| formula | symmetry | theory | result |
|---|---|---|---|
| Li2HgSiSe4 | I-42m | r²SCAN | calculated density 4.82 g/cm3; energy relative to the most stable decomposition products -12 meV atom⁻¹; cohesive energy of the solid 3.14 eV per atom |
| MgGa2SnN4 | I-42m | r²SCAN | average volume per atom 12.6 Å³ per atom |